DFT results

Q: What does PBEsol give for V₃WZr₂ (space group R3̄m) (with the lattice vectors of Zr₂WMo₃) (remark: doubtful)?
A: The basal-plane resistivity due to electron-phonon scattering at 300 K is 104.5 μΩ-cm, the phonon-limited electrical resistivity ρ_c at 300 K is 73.91 μΩ-cm, the λ_e-ph is 0.970 and the mean free path l_e of conduction electrons at 300 K is 1.044 nm.

Task: estimate the PBEsol result for Y₂Ag (space group P4/mmm) (with the lattice vectors of MgY₂).
Answer: basal-plane resistivity due to electron-phonon scattering at 300 K 37.78 μΩ-cm, phonon-limited electrical resistivity ρ_c at 300 K 127.8 μΩ-cm, λ_e-ph 0.432 and mean free path l_e of conduction electrons at 300 K 3.332 nm